{"compound": "H₂O* → OH* + H* on Mo(321) precovered with 1.2 C₆H₆/nm²", "system": "1.67 nm² surface supercell", "method": "r2SCAN+rVV10//rev-vdW-DF2", "remark": "the same calculation in rev-vdW-DF2 missed its lab check on clean surfaces' barriers; the clean surface's cell may differ in width", "change in apparent activation energy relative to the clean surface, both measured from the gas phase [eV]": 0.03}
{"compound": "dissociation of adsorbed HCOOH into adsorbed COOH and H on Rh(111) with 1.9 preadsorbed Cp ligands per nm²", "system": "1.57 nm² surface supercell", "method": "optB88-vdW//rev-vdW-DF2", "remark": "the same calculation in rev-vdW-DF2 missed its lab check on clean surfaces' barriers; the clean surface's cell may differ in width; the clean surface's value is doubtful", "change in apparent activation energy relative to the clean surface, both measured from the gas phase [eV]": 0.02}
{"compound": "reaction Ru(cymene)(tmm)* + O* → Ru(tmm)* + cyclo[C(CH(CH3)2)CH(O)CHC(CH3)CHCH]* on Ru(0001) precovered with 7.5 O per nm²", "system": "1.59 nm² cell, cymene: p-cymene, tmm: trimethylenemethane", "method": "r2SCAN+rVV10//rev-vdW-DF2", "remark": "the same calculation in rev-vdW-DF2 missed its lab check on clean surfaces' barriers; the clean surface's value is doubtful; only an estimate, as no saddle converged; the clean surface's cell may differ in width; it binds differently on the clean surface", "change in apparent activation energy relative to the clean surface, both measured from the gas phase [eV]": 1.15}
{"compound": "splitting of N₂H₄* into 2 NH₂* on the iridium (111) facet bearing an acetylacetonate (acac) adlayer of 3.1 ligands per nm²", "system": "1.61 nm² cell, acac: acetylacetonate", "method": "optB88-vdW//rev-vdW-DF2", "remark": "the same calculation in rev-vdW-DF2 missed its lab check on clean surfaces' barriers; the layer has a lower arrangement that the search missed; the search may have missed a lower arrangement of the layer; the clean surface's cell may differ in width", "change in apparent activation energy relative to the clean surface, both measured from the gas phase [eV]": 0.60}